First-principles data

When a magnesium-on-palladium substitution in MnP-type PdSi (1 in every 16 substituted) is calculated with HSE (remark: doubtful: it includes the strain energy of another functional's geometry), the substitution energy is 2.13 eV.
We ran vdW-DF on a cobalt-on-bismuth substitution in trirutile MgBi2O6 (1 in every 8 substituted) (remark: doubtful: it includes the strain energy of another functional's geometry) and found that its substitution energy is 0.70 eV.